Simulation summary

compound & symmetry & functional & remark & formation energy per atom [eV atom⁻¹] \\
\hline
Nb2HfCN2 & I4/mmm & SCAN & doubtful: it includes the strain energy of another functional's geometry & -1.18 \\
HfGeN₂ & P4/mmm & revPBE & - & -0.56 \\
VFe5Sn2Ge2 & Cm & MACE-MPA-0 (machine-learned potential) & - & -0.04 \\
ordered Hf₀.₆Zr₀.₄N & I4/mmm & DFT (LDA) & - & -2.41 \\
RhAl2 & Fm-3m & DFT (r2SCAN) & - & -0.73 \\
TiNb₂N₃ & Immm & MACE-MPA-0 (machine-learned potential) & - & -1.24 \\
ordered InTe₀.₅S₀.₅ & Ima2 & PET-OMat-S (machine-learned potential) & - & -0.36 \\
Pb2Zn2TeSe3 & Fmm2 & DFT (PBE) & - & -0.42 \\
NaV₃Ni₂O₈ & Cm & PBE+U & - & -2.04 \\
LaLuAl₂O₆ & Fm3̄m & DFT (r2SCAN) & doubtful: it includes the strain energy of another functional's geometry & -3.56 \\
RuCo2PtSi8 & R3m & LAK & doubtful: it includes the strain energy of another functional's geometry & -0.22 \\
ordered Ta₀.₅Nb₀.₅P & Imm2 & DFT (r2SCAN) & - & -1.06 \\